{"formula": "GaMe3 adsorbed on Si(110), with one H on each top Si atom", "case": "coverage 0.80 per nm², intact", "xc": "r²SCAN+rVV10", "Bader charge on the adsorbate (net, positive for electron loss) [e]": -0.03, "adsorption-induced change in vacuum level, ΔE_vac [eV]": 0.12}
{"formula": "EtI adsorbed on bare W(110)", "case": "associative (non-dissociative) adsorption at 0.88 nm⁻²", "xc": "r²SCAN+rVV10", "remark": "at best metastable, as a reacted form is lower in r2SCAN+rVV10", "Bader charge on the adsorbate (net, positive for electron loss) [e]": -0.07, "ΔΦ [eV]": -0.99}
{"formula": "Rh(acac)(cod) adsorbed on Rh(111) precovered with 10.2 Si per nm²", "case": "1.57 nm² cell, acac: acetylacetonate, cod: 1,5-cyclooctadiene", "xc": "rev-vdW-DF2", "remark": "a bond is so stretched that an adsorbate may be little more than its pieces; an adsorbed state may be short-lived", "Bader charge on the adsorbate (net) [e]": -2.27, "Δφ on adsorption [eV]": -1.09, "highest-frequency harmonic mode of the adsorbate [cm-1]": 3091}
{"formula": "SiH3(NEt2) adsorbed on bare TiN(100)", "case": "associative (non-dissociative) adsorption at 0.86 nm⁻²", "xc": "r²SCAN+rVV10", "Bader charge on the adsorbate (net, positive for electron loss) [e]": 0.09, "ΔΦ [eV]": -0.13}
{"formula": "OH on Br-precovered Mo(110) (6.2 Br/nm²)", "case": "A = 1.12 nm²", "xc": "rev-vdW-DF2", "Bader charge on the adsorbate (net) [e]": -0.62, "Δφ on adsorption [eV]": -0.17, "highest-frequency harmonic mode of the adsorbate [cm-1]": 3599}
{"formula": "N₂/RuAl(110), clean surface", "case": "associative (non-dissociative) adsorption at 1.00 nm⁻²", "xc": "r²SCAN+rVV10", "Bader charge on the adsorbate (net, positive for electron loss) [e]": -0.26, "ΔΦ [eV]": 0.15}
{"formula": "SiMe3(OMe) adsorbed on amorphous SiO2 with 4.1 F per nm²", "case": "associative (non-dissociative) adsorption at 0.69 nm⁻²", "xc": "r²SCAN+rVV10", "remark": "one small patch, and a learned potential made the glass; the surface is metastable, as it has a lower form", "Bader charge on the adsorbate (net, positive for electron loss) [e]": 0.04, "adsorption-induced change in vacuum level, ΔE_vac [eV]": -0.20}
{"formula": "O₂ on H-covered Ru(0001) (θ_H = 1 ML, fcc hollows)", "case": "associative (non-dissociative) adsorption at 0.99 nm⁻²", "xc": "r²SCAN+rVV10", "remark": "at best metastable, as a reacted form is lower in r2SCAN+rVV10; a bond of the surface opens", "Bader charge on the adsorbate (net, positive for electron loss) [e]": -0.84, "ΔΦ [eV]": 0.27, "modulus of the adsorbate's Hirshfeld-projected spin magnetic moment [μB]": 0.00}
{"formula": "SiH3(NMe2) adsorbed on a free sheet of graphene", "case": "associative (non-dissociative) adsorption at 0.77 nm⁻²", "xc": "r²SCAN+rVV10", "Bader charge on the adsorbate (net, positive for electron loss) [e]": 0.01, "ΔΦ [eV]": -0.03}
{"formula": "AlHI adsorbed on the Al/Sc-terminated Al₃Sc(111) surface", "xc": "rev-vdW-DF2", "Bader charge on the adsorbate (net) [e]": -0.38, "change in work function due to adsorption of one adsorbate per 1.16 nm² [eV]": 0.36, "highest-frequency harmonic mode of the adsorbate [cm-1]": 1462}
{"formula": "Si(CH₃)₂(N(C(CH₃)(NCH₃))(CH₃)) adsorbate on an Ir(111) slab", "xc": "rev-vdW-DF2", "Bader charge on the adsorbate (net) [e]": 0.62, "change in work function due to adsorption of one adsorbate per 1.03 nm² [eV]": -2.04, "highest-frequency harmonic mode of the adsorbate [cm-1]": 3067}
{"formula": "Cl₂ adsorbed on a bare anatase TiO₂(101) slab", "case": "associative (non-dissociative) adsorption at 0.86 nm⁻²", "xc": "r²SCAN+rVV10", "Bader charge on the adsorbate (net, positive for electron loss) [e]": 0.03, "adsorption-induced change in vacuum level, ΔE_vac [eV]": -0.26}
{"formula": "SiICH₃ adsorbed on the Si-terminated TaSi₂(10-12) surface", "xc": "rev-vdW-DF2", "remark": "some starts fell apart, so it may be short-lived", "Bader charge on the adsorbate (net) [e]": -0.14, "change in work function due to adsorption of one adsorbate per 1.53 nm² [eV]": -0.43, "highest-frequency harmonic mode of the adsorbate [cm-1]": 3034}
{"formula": "Ti(NMe2)4 adsorbed on bare NiSi(010), in the setting Pnma, whose b is the shortest axis", "case": "associative (non-dissociative) adsorption at 0.44 nm⁻²", "xc": "r²SCAN+rVV10", "remark": "the thin slab distorts; the surface is metastable, as it has a lower form", "Bader charge on the adsorbate (net, positive for electron loss) [e]": -0.69, "ΔΦ [eV]": -1.16, "modulus of the adsorbate's Hirshfeld-projected spin magnetic moment [μB]": 0.72}
{"formula": "CCCCC adsorbed on Ru/Si-terminated CsCl-type RuSi(110)", "xc": "rev-vdW-DF2", "Bader charge on the adsorbate (net) [e]": -2.02, "change in work function due to adsorption of one adsorbate per 0.97 nm² [eV]": 0.20, "highest-frequency harmonic mode of the adsorbate [cm-1]": 1741}
{"formula": "OH/CoSi₂(111) (Si-terminated, Si precoverage 16.1 nm⁻²)", "case": "A = 1.12 nm²", "xc": "rev-vdW-DF2", "Bader charge on the adsorbate (net) [e]": -0.80, "Δφ on adsorption [eV]": -0.15, "highest-frequency harmonic mode of the adsorbate [cm-1]": 3689}
{"formula": "iPrOH adsorbed on amorphous Si2N2O with 1.7 NH2, 3.4 OH and 3.4 NH per nm²", "case": "associative (non-dissociative) adsorption at 0.85 nm⁻²", "xc": "r²SCAN+rVV10", "remark": "one small patch, and a learned potential made the glass; the surface is metastable, as it has a lower form", "Bader charge on the adsorbate (net, positive for electron loss) [e]": 0.03, "adsorption-induced change in vacuum level, ΔE_vac [eV]": -0.23}
{"formula": "GaMe3 adsorbed on bare rutile SnO2(110)", "case": "associative (non-dissociative) adsorption at 0.78 nm⁻²", "xc": "r²SCAN+rVV10", "remark": "at best metastable, as a reacted form is lower in r2SCAN+rVV10", "Bader charge on the adsorbate (net, positive for electron loss) [e]": 0.20, "adsorption-induced change in vacuum level, ΔE_vac [eV]": -1.11}
{"formula": "HBr on chlorine-terminated monoclinic HfO₂(-111) with terminal and bridging Cl densities of 2.3 and 6.9 per nm²", "case": "associative (non-dissociative) adsorption at 0.76 nm⁻²", "xc": "r²SCAN+rVV10", "Bader charge on the adsorbate (net, positive for electron loss) [e]": -0.02, "adsorption-induced change in vacuum level, ΔE_vac [eV]": 0.19}
{"formula": "RhH(PF3) adsorbed on Al/Rh-terminated RhAl(110)", "xc": "rev-vdW-DF2", "Bader charge on the adsorbate (net) [e]": -1.06, "change in work function due to adsorption of one adsorbate per 1.01 nm² [eV]": 0.19, "highest-frequency harmonic mode of the adsorbate [cm-1]": 1432}
{"formula": "Ti(N(CH3)2)Cl adsorbed on Al-terminated Al3Ti(110)", "xc": "rev-vdW-DF2", "remark": "the program warned about an electronic state", "Bader charge on the adsorbate (net) [e]": -0.45, "change in work function due to adsorption of one adsorbate per 1.4 nm² [eV]": -0.37, "highest-frequency harmonic mode of the adsorbate [cm-1]": 2984}
{"formula": "Hf(OMe)4 adsorbed on bare α-MoO3(010)", "case": "associative (non-dissociative) adsorption at 0.77 nm⁻²", "xc": "r²SCAN+rVV10", "Bader charge on the adsorbate (net, positive for electron loss) [e]": 0.08, "adsorption-induced change in vacuum level, ΔE_vac [eV]": -0.49}
{"formula": "Al(CH3)3 adsorbed on Al-terminated θ-CuAl2(001) precovered with 1.6 hfac per nm²", "case": "1.83 nm² cell, hfac: hexafluoroacetylacetonate", "xc": "rev-vdW-DF2", "remark": "the surface itself rearranges", "Bader charge on the adsorbate (net) [e]": -0.17, "Δφ on adsorption [eV]": -0.57, "highest-frequency harmonic mode of the adsorbate [cm-1]": 3021}
{"formula": "W(NtBu)2(NMe2)2 adsorbed on bare α-Al2O3(0001)", "case": "associative (non-dissociative) adsorption at 0.73 nm⁻²", "xc": "r²SCAN+rVV10", "Bader charge on the adsorbate (net, positive for electron loss) [e]": -0.14, "adsorption-induced change in vacuum level, ΔE_vac [eV]": -1.36}